Simulation summary

Formula, Space group, System, Theory, Remark, Maximum zone-center phonon frequency (no LO-TO splitting) [1/cm]
Sn₅SSe₃Te, R3m, -, DFT (PBEsol), without LO-TO splitting, 199
Ti₃Zn₂Ga, P4/mmm, (001)-plane biaxial strain: +1.5%, DFT (PBEsol), without LO-TO splitting, 260
SrCa₂SSe₂, Immm, (001)-plane biaxial strain: -3.6%, DFT-LDA, without LO-TO splitting, 288
LaPdMnGe2, I-4m2, at 10 GPa, DFT (PBEsol), without LO-TO splitting, 263